{"formula": "reaction in water of the OH⁻ anion with the silicon nitride model compound Si(NH2)F2-NHSiH3 to break the Si–N bond", "case": "with 3 extra explicit water molecules and 1 M etchant, via an associative route", "xc": "B3LYP-D4/C-PCM", "remark": "this method missed its lab check; ωB97M-V's Si-N barriers are far below those from measured etch rates", "Gibbs energy rise at 25 °C (between the two points that set ωB97M-V's barrier) [kJ/mol]": 48.8}
{"formula": "hydrolytic Si–N scission mediated by aqueous NH3 in a Si(NHSiH3)3-NH2 cluster representing silicon nitride", "case": "with 3 extra explicit water molecules and 1 M etchant, via an associative route", "xc": "B3LYP-D4/C-PCM", "remark": "this method missed its lab check; ωB97M-V's Si-N barriers are far below those from measured etch rates", "Gibbs energy rise at 25 °C (between the two points that set ωB97M-V's barrier) [kJ/mol]": 80.7}